Calculated properties

Q: What does DFT (r2SCAN) give for ScPd6Sb2 (C2/m)?
A: The elastic constant (C11) is 174 GPa, the elastic constant (C12) is 111 GPa, the elastic constant (C13) is 125 GPa, the elastic constant (C22) is 163 GPa, the elastic constant (C23) is 130 GPa and the elastic constant (C33) is 193 GPa.

Q: What does DFT (r2SCAN) give for BaO2 (barium dioxide) (C2/c)?
A: The elastic constant (C11) is 132 GPa, the elastic constant (C12) is 43.2 GPa, the elastic constant (C13) is 43.9 GPa, the elastic constant (C22) is 116 GPa, the elastic constant (C23) is 42.4 GPa and the elastic constant (C33) is 108 GPa.

Q: What does DFT (r2SCAN) give for Sc2MgRh4In (R-3m)?
A: The elastic constant (C11) is 248 GPa, the elastic constant (C12) is 105 GPa, the elastic constant (C13) is 102 GPa, the elastic constant (C33) is 252 GPa, the elastic constant (C44) is 70.1 GPa and the elastic constant (C14) is -2.8 GPa.

Q: What does r²SCAN+rVV10 give for Cs3Sb2Br9 (caesium antimony bromide) (P-3m1)?
A: The elastic constant (C11) is 25.4 GPa, the elastic constant (C12) is 9.8 GPa, the elastic constant (C13) is 10.1 GPa, the elastic constant (C33) is 31.1 GPa, the elastic constant (C44) is 8.9 GPa and the elastic constant (C14) is 0.9 GPa.

Q: What does DFT (r2SCAN) give for CrIr4 (I4/m)?
A: The elastic constant (C16) is -43.4 GPa.

Q: What does DFT (r2SCAN) give for K2MnCr2S6 (C2/m)?
A: The elastic constant (C11) is 115 GPa, the elastic constant (C12) is 28.7 GPa, the elastic constant (C13) is 22.1 GPa, the elastic constant (C22) is 116 GPa, the elastic constant (C23) is 22.2 GPa and the elastic constant (C33) is 74.4 GPa.

Task: estimate the DFT (r2SCAN) result for Y5RhAu2 (Pbam).
Answer: elastic constant (C44) 28.4 GPa, elastic constant (C55) 29.6 GPa and elastic constant (C66) 23.3 GPa

Task: estimate the DFT (r2SCAN) result for Zr2Cu2Sn (Cmmm).
Answer: elastic constant (C11) 205 GPa, elastic constant (C12) 79.8 GPa, elastic constant (C13) 104 GPa, elastic constant (C22) 223 GPa, elastic constant (C23) 95.1 GPa and elastic constant (C33) 136 GPa

Task: estimate the DFT (r2SCAN) result for Ca2As2O7 (P-1).
Answer: elastic constant (C11) 187 GPa, elastic constant (C12) 56.3 GPa, elastic constant (C13) 68.0 GPa, elastic constant (C22) 194 GPa, elastic constant (C23) 41.3 GPa and elastic constant (C33) 144 GPa

Task: estimate the r²SCAN+U+rVV10 result for NaTlFe2Br8 (C2/m).
Answer: elastic constant (C44) 8.9 GPa, elastic constant (C55) 3.9 GPa, elastic constant (C66) 3.5 GPa, elastic constant (C15) -1.1 GPa, elastic constant (C25) -1.4 GPa and elastic constant (C35) -1.5 GPa

Task: estimate the r²SCAN+rVV10 result for AgPSe2 (P212121).
Answer: elastic constant (C11) 17.1 GPa, elastic constant (C12) 4.1 GPa, elastic constant (C13) 1.5 GPa, elastic constant (C22) 7.0 GPa, elastic constant (C23) 8.1 GPa and elastic constant (C33) 25.4 GPa

Q: What does r²SCAN+U give for SrMn(SeO4)2 (R-3)?
A: The elastic constant (C11) is 107 GPa, the elastic constant (C12) is 48.4 GPa, the elastic constant (C13) is 37.8 GPa, the elastic constant (C33) is 71.5 GPa, the elastic constant (C44) is 34.2 GPa and the elastic constant (C14) is 10.9 GPa.

Task: estimate the DFT (r2SCAN) result for ZrPdZn (Cmcm).
Answer: elastic constant (C11) 197 GPa, elastic constant (C12) 125 GPa, elastic constant (C13) 98.3 GPa, elastic constant (C22) 174 GPa, elastic constant (C23) 127 GPa and elastic constant (C33) 210 GPa

Q: What does DFT (r2SCAN) give for InGe2NbO8 (I-4m2)?
A: The elastic constant (C11) is 365 GPa, the elastic constant (C12) is 94.1 GPa, the elastic constant (C13) is 149 GPa, the elastic constant (C33) is 445 GPa, the elastic constant (C44) is 76.1 GPa and the elastic constant (C66) is 41.7 GPa.

Q: What does DFT (r2SCAN) give for ordered Mg0.5Zn0.5Ag (Fm-3m)?
A: The elastic constant (C11) is 99.6 GPa, the elastic constant (C12) is 82.7 GPa and the elastic constant (C44) is 58.0 GPa.

Q: What does r²SCAN+rVV10 give for C22H24CuN4O4 (P-1)?
A: The elastic constant (C11) is 24.6 GPa, the elastic constant (C12) is 14.2 GPa, the elastic constant (C13) is 9.4 GPa, the elastic constant (C22) is 20.3 GPa, the elastic constant (C23) is 9.7 GPa and the elastic constant (C33) is 20.0 GPa.

Q: What does r²SCAN+rVV10 give for USb2O6 (C2/m)?
A: The elastic constant (C11) is 93.1 GPa, the elastic constant (C12) is 46.7 GPa, the elastic constant (C13) is 25.0 GPa, the elastic constant (C22) is 194 GPa, the elastic constant (C23) is 7.0 GPa and the elastic constant (C33) is 59.9 GPa.

Task: estimate the DFT (r2SCAN) result for lomonosovite (Na5Ti2Si2O9(PO4)).
Answer: elastic constant (C24) 13.2 GPa, elastic constant (C25) -2.8 GPa, elastic constant (C26) -7.3 GPa, elastic constant (C34) 6.0 GPa, elastic constant (C35) -3.3 GPa and elastic constant (C36) 0.8 GPa

Q: What does r²SCAN+rVV10 give for Ba5PI5 (C2/m)?
A: The elastic constant (C46) is 0.7 GPa.

Q: What does DFT (r2SCAN) give for KSrPO4 (potassium strontium orthophosphate) (Pnma)?
A: The elastic constant (C11) is 130 GPa, the elastic constant (C12) is 39.5 GPa, the elastic constant (C13) is 38.6 GPa, the elastic constant (C22) is 123 GPa, the elastic constant (C23) is 43.9 GPa and the elastic constant (C33) is 129 GPa.

Task: estimate the DFT (r2SCAN) result for Zr2B (C2/m).
Answer: elastic constant (C46) -6.1 GPa

Q: What does DFT (r2SCAN) give for La3Mg2Au3Al (Amm2)?
A: The elastic constant (C44) is 21.8 GPa, the elastic constant (C55) is 33.2 GPa and the elastic constant (C66) is 35.4 GPa.

Q: What does r²SCAN+rVV10 give for Sc2OCl2 (C2/m)?
A: The elastic constant (C46) is -5.1 GPa.

Q: What does DFT (r2SCAN) give for K3BiO4 (P-1)?
A: The elastic constant (C11) is 77.3 GPa, the elastic constant (C12) is 25.3 GPa, the elastic constant (C13) is 22.6 GPa, the elastic constant (C22) is 75.8 GPa, the elastic constant (C23) is 30.9 GPa and the elastic constant (C33) is 55.5 GPa.